RPBE at r2SCAN's lattice run on α-alumina, nearest-neighbor C_{Al}–La_{Al} pair, C1-symmetric defect with net charge +1 finished: mean C–O distance (defect C to 3 O neighbours) = 1.302 angstrom